PBEsol predicts that trigonal Ta₂Nb₂CN (P3̄m1) has a lowest zone-center optical phonon frequency (negative if imaginary) of 76.93 cm^-1, an ab-plane electron-phonon resistivity at 300 K of 20.28 μΩ cm, a c-axis resistivity due to electron-phonon scattering at 300 K of 15.95 μΩ cm, an e-ph coupling constant of 0.449 and an electron mean free path at 300 K of 7.013 nm.
PBEsol gives tetragonal yttrium bismuth oxide (Y₂BiO₂) (I4/mmm) a lowest zone-center optical phonon frequency (negative if imaginary) of 61.97 cm^-1.
PBEsol predicts that Cd2Sb2O7 (Fd-3m) has a lowest zone-center optical phonon frequency (negative if imaginary) of 75.43 cm^-1 and a linear birefringence (e-ray index minus o-ray index) of 0.000.
r2SCAN+rVV10 predicts that hexagonal BN (shear strain of +3% between the [0001] and [11̄00] directions) has a lowest zone-center optical phonon frequency (negative if imaginary) of 51.65 cm^-1.
LDA predicts that tetragonal Cd₂SnSiN₄ (I4̄) has a lowest zone-center optical phonon frequency (negative if imaginary) of 116.7 cm^-1.
PET-OMat-S (machine-learned potential) predicts that tetragonal intermetallic TaNbIn (I4mm) has a lowest zone-center optical phonon frequency (negative if imaginary) of 142.0 cm^-1.
r²SCAN predicts that cubic intermetallic NbAgCu₄ (F4̄3m) has a lowest zone-center optical phonon frequency (negative if imaginary) of 103.8 cm^-1.
HSE06 gives rhombohedral indium sulfide (In₂S₃) (R3̄c) ((101̄0) biaxial strain, ε = +0.5%) a lowest zone-center optical phonon frequency (negative if imaginary) of 63.41 cm^-1.
PET-OMAD-S (machine-learned potential) gives Si3GeO8 (Pmmm) a lowest zone-center optical phonon frequency (negative if imaginary) of 176.0 cm^-1.
PBEsol predicts that Al3AsSb2 (I-4m2) has a lowest zone-center optical phonon frequency (negative if imaginary) of 59.62 cm^-1.
PET-OMAD-S (machine-learned potential) predicts that rhombohedral indium aluminum phosphide (InAl₄P₅) (R3m) (under 3 GPa) has a lowest zone-center optical phonon frequency (negative if imaginary) of 46.42 cm^-1.
PET-OMat-S (machine-learned potential) gives alpha-Sn (Fd3̄m) ((110) biaxial strain, ε = -1%) a lowest zone-center optical phonon frequency (negative if imaginary) of 180.4 cm^-1.